Calculated properties

adsorbate-free W (110) facet, C atom (bonded to 3 H and Al, and to W of the surface; one of 3 alike) of intact adsorbed AlMe3, coverage 0.88 per nm² by PBEsol ΔSCF on r2SCAN+rVV10 geometries (remark: not checked against measurements; at best metastable, as a reacted form is lower) => ΔBE(C 1s) vs. C bonded to 3 H and Al in AlMe3(g) (adsorbate-free surface work function added) -1.15 eV